At the harmonic transition-state theory on rev-vdW-DF2 level, the reaction HF* + O* → OH* + F* on Rh(100) (remark: this method missed its lab check on barriers; a lower minimum than the products' lies just after the saddle; the saddle is mainly another motion than the bond's breaking) shows a log10 of the reverse reaction rate per site in s⁻¹ at unit coverages and 300 °C of 9.6.